First-principles data

At the DFT-PBE level, VFeP (space group Pnma, orthorhombic) shows a formation enthalpy of -0.8 eV/atom.
According to r2SCAN+rVV10, TbS₂ (space group P4/nmm, tetragonal) has a formation enthalpy of -2.0 eV/atom.
At the DD-r2SCANH with spin-orbit coupling level, Ba₃(AsO₄)₂ (space group R3̄m, rhombohedral) shows a DD-r²SCANH Eg(min. direct) − Eg(fundamental) of 0.21 eV.
According to DFT-r2SCAN, RbAgS (space group P4/nmm, tetragonal) has a V/N of 26 Å^3/atom.
According to G0W0@r2SCAN, Ag₂PdCl₅ (space group P1̄, triclinic) has a calculated difference between the direct and fundamental G0W0 band gaps without excitonic effects of 0.04 eV.
At the r2SCAN+rVV10 level, Pd₃S₄Cl₂ (space group C2/m, monoclinic) shows a V/N of 20 Å^3/atom.
At the DFT-r2SCAN level, La₂Fe₂Co₁₂Zn₃ (space group Cm, monoclinic) shows a max. atomic moment of 2.92 μB, a saturation magnetisation μ_0M_s of 1.10 T, an absolute spin polarisation at the Fermi level of 45 % and a ferromagnetic stabilization energy relative to the lowest competing magnetic order of 44 meV per magnetic atom.
At the DFT-r2SCAN level, Ni₃Se₄ (space group Fd3̄m, cubic) shows a formation enthalpy of -0.4 eV/atom.
At the r2SCAN+rVV10 level, HgAs₂ (space group C2/m, monoclinic) shows a magnetic moment per atom of 0.0 μ_B/atom.
According to DFT-PBE, Cs₃NaTe (space group Pm3̄m, cubic) has a calculated min. direct gap of 0.59 eV.
According to r2SCAN+rVV10, IO₂ (space group P2₁/c, monoclinic) has a D_calc of 5.56 g/cm3, an energy above the convex hull of competing phases of 12 meV atom⁻¹ and a cohesive energy of 2.64 eV/atom. Experiment gives it a density of 4.97 g/cm³.
At the DFT-r2SCAN level, GdPtAl (space group Pnma, orthorhombic) shows a V/N of 20 Å^3/atom.